First-principles data

- ordered Sn$_{0.2}$Ge$_{0.1}$Si$_{0.7}$ (space group Cm): DFT-PBEsol (remark: doubtful: the gap is so narrow that the bands may be inverted) hole effective mass (harmonic mean over directions) 0.149 m_e
- MgAl2SiO6 (space group P-6m2): DFT-PBE conduction-band effective mass 0.38 m_e